[SevenNet-l3i5 (machine-learned potential)] Ni3CuAl4 [P4/mmm], Li substituting for Ni (site 2 of 3), 1 in 12: substitution energy E_sub = 0.83 eV
[DFT-LDA] Au2Ge2MgTi [R3m, no. 160], P-on-Ge substitution (10-fold site), substituted fraction x = 1/8 (remark: doubtful: it includes the strain energy of another functional's geometry): substitution energy E_sub = 0.67 eV
[PET-OMat-S+D3(BJ) (machine-learned potential)] O2STeZr2 [P21, no. 4], N-on-S substitution, substituted fraction x = 1/4: substitution energy E_sub = 1.83 eV
[DFT-LDA] C2TaV [R-3m, no. 166], W-on-Ta substitution, substituted fraction x = 1/7: substitution energy E_sub = 1.44 eV
[DFT-LDA] C5NTi6 [C2/m, no. 12], As-on-C substitution (site 1 of 3), substituted fraction x = 1/15: substitution energy E_sub = 2.60 eV
[MACE-MPA-0 (machine-learned potential)] NbMoCN [P3m1], W substituting for Nb, 1 in 9: substitution energy E_sub = 1.12 eV
[DFT-LDA] yttrium orthoaluminate [R-3c, no. 167], Zn-on-Al substitution, substituted fraction x = 1/8 (remark: doubtful: it includes the strain energy of another functional's geometry): substitution energy E_sub = 6.89 eV
[DFT (PBE)] Pt3S2Se4 [P-3m1], Rh substituting for Pt (next to 6 Se), 1 in 12 (remark: doubtful: it includes the strain energy of another functional's geometry): substitution energy E_sub = -0.12 eV
[r2SCAN meta-GGA] Sn2GeSeTe2 [P3m1], Bi substituting for Te (6-fold site), 1 in 8: substitution energy E_sub = 0.98 eV
[DFT (PBE)] Ti2C [I41/amd], O substituting for C, 1 in 8 (remark: doubtful: it includes the strain energy of another functional's geometry): substitution energy E_sub = -3.19 eV
[DFT (PBE)] Sn2HfGeN4 [Cm], Al substituting for Ge, 1 in 4: substitution energy E_sub = -1.64 eV
[DFT (PBEsol)] hafnium oxysulfide [P213, no. 198], P-on-S substitution, substituted fraction x = 1/8: substitution energy E_sub = 3.12 eV